First-principles data

* selenium disulfide in C2, #5, at 1 gigapascals: GW (G0W0@PBE) calculated direct gap E$_{g}$,dir 2.104 eV